At the HSE06 level, alpha-Ta2C [P-3m1] shows a density of states within about 0.4 eV of the Fermi energy of 0.204 states/eV per atom. According to PBEsol, a (100)-oriented surface of ScSeS [#4] (3.7 Å slab) (remark: doubtful: the cell's symmetry or starting geometry may have kept it from a lower structure) has a density of states within about 0.2 eV of the Fermi energy of 0.176 states/eV per atom. At the HSEsol level, the (11-20) surface of Y5N [R-3m] (6.9 Å film) shows a WF of 3.0 eV. At the r²SCAN-L level, Ti2C [#141] shows a density of states within about 0.4 eV of the Fermi energy of 0.528 states/eV per atom.